Computed values

gaseous GeF(OH)2⁺, singlet, cation of: fluorodihydroxogermanium | ωB97X-D3(BJ) | zero-point energy 0.831 eV | lowest harmonic wavenumber 213 cm-1 | highest harmonic wavenumber 3779 cm-1
gaseous C2F5CH2OH⁻, doublet, in loosely held pieces, anion of: 2,2,3,3,3-pentafluoro-1-propanol | ωB97X-D3(BJ) | zero-point energy 1.695 eV
gaseous InF2(OH), name: difluoro(hydroxo)indium | ωB97X-D3(BJ) | zero-point energy 0.454 eV | lowest harmonic wavenumber 111 cm-1 | highest harmonic wavenumber 3882 cm-1
gaseous ZrF2(NH2), name: amidodifluorozirconium | ωB97X-D3(BJ) | zero-point energy 0.769 eV | lowest harmonic wavenumber 72 cm-1 | highest harmonic wavenumber 3647 cm-1
gaseous Ti(NH3), name: amminetitanium | ωB97X-D3(BJ) | zero-point energy 1.006 eV | lowest harmonic wavenumber 263 cm-1 | highest harmonic wavenumber 3568 cm-1
gaseous ScMe⁻, doublet, anion of: methylscandium | ωB97X-D3(BJ) | zero-point energy 0.861 eV | lowest harmonic wavenumber 187 cm-1 | highest harmonic wavenumber 3034 cm-1
gaseous C2H2⁺, doublet, cation of: acetylene | ωB97X-D3(BJ) | zero-point energy 0.717 eV | lowest harmonic wavenumber 676 cm-1 | highest harmonic wavenumber 3372 cm-1
gaseous LaF2⁺, singlet, cation of: lanthanum difluoride | ωB97X-D3(BJ) | zero-point energy 0.083 eV
gaseous [(AlBr3)2]⁻, doublet, rearranged, anion of: aluminium tribromide dimer | ωB97X-D3(BJ) | zero-point energy 0.206 eV | lowest harmonic wavenumber 17 cm-1 | highest harmonic wavenumber 461 cm-1
gaseous Sn(hmds)⁻, triplet, anion of: (bis(trimethylsilyl)amido)tin | ωB97X-D3(BJ) | zero-point energy 6.219 eV
gaseous H2O⁺, doublet, cation of: water | ωB97X-D3(BJ) | zero-point energy 0.510 eV
gaseous MoCl5(AsH3)⁺, triplet, in loosely held pieces, cation of: (arsine)pentachloromolybdenum | ωB97X-D3(BJ) | zero-point energy 0.910 eV